DFT-r2SCAN predicts that BaAu6Sn8 [R-3] has a DOS at the Fermi level (SOC included) of 0.47 per eV per atom.